* pristine (0001) facet of α-phase Al2O3, surface Al atom (bonded to 5 O; 1.5 Å below the adsorbate-free surface's top heavy atom) beside reacted SiMe3F (split into C2H6FSi (on Al and O) and CH3 (on Al)), 0.73 nm⁻² coverage: r²SCAN+rVV10 (remark: other products may be lower) d_min(Al–O) 1.81 angstrom, largest bonded Al–O distance 1.88 angstrom